Simulation summary

Calculations on V_Ge near the HfO2/Ge(001) interface (0.5 Å into the Ge from interface 1, the upper (001) face of Ge against HfO2, at a site bonded to 2 Ge + 2 O) with HSE06 (remark: one site in one model; this method missed its lab check) yield an isotropic HFCC (73Ge) of the atom with the largest spin population, charge state -1 of -343.0 MHz.